Computed values

Formula & Space group & Case & Theory & Remark & Result \\
\hline
Al at the Σ11 (113) symmetric tilt boundary about [1$\bar{1}$0] in fcc Rh & - & substitutional solute on the Rh site, 1.19 atoms nm⁻² & r2SCAN meta-GGA & - & shortest Al–Rh interatomic distance 2.49 Å; aluminum solute charge by Bader partitioning 2.09 e; dilation normal to the GB plane relative to the clean GB 0.00 Å \\
bare a-HfO$_2$ & - & reaction HfCl4 → HfCl3* + Cl*, 10 Pa gas pressure, 1.19 nm² cell & transition-state theory on optB88-vdW//r2SCAN+rVV10 & r2SCAN+rVV10 missed its lab check on sticking probabilities; an unconfirmed saddle; one patch of a glass that a learned potential made; other bonds change too; the adsorbed molecule has a nearly broken bond; the product can fall back, so it assumes a further step that takes 1 s; with estimated vibrations & log10 of the net rate per site in s⁻¹ at 150 °C, for this reaction in the absence of competing ones 3.0; log10 of the net rate per site in s⁻¹ at 250 °C, for this reaction in the absence of competing ones 2.5; log10 of the net rate per site in s⁻¹ at 350 °C, for this reaction in the absence of competing ones 2.1; log10 of the net rate per site in s⁻¹ at 450 °C, for this reaction in the absence of competing ones 1.8 \\
gas-phase dissociative electron attachment e⁻ + ZrMeF2 → ZrF2 + CH3⁻ & - & - & B2GP-PLYP-D3(BJ)//ωB97X-D3(BJ) & not checked against measurements; a ground state's spin is unsure & 0 K thermochemical limit for the reaction 3.24 eV \\
ZrF$_4$ (bulk) & C2/c & etch reaction ZrF4(s) + 3 H2(g) → ZrH3F(g) + 3 HF(g) & HSE06-D3(BJ)//r2SCAN+rVV10 & only r2SCAN+rVV10 has a lab check's verdict & overall reaction energy per atom removed 8.84 eV \\